Simulation summary

hybrid DFT (HSE06) predicts that orthorhombic BaO$_6$PbSnTi (No. 47) (remark: doubtful: the cell and its end members may not have kept one structure) has an E$_{mix}$ (ref. Ba$_2$TiSnO$_6$ and Pb$_2$TiSnO$_6$, both P4/mmm) of 1.464 meV/atom.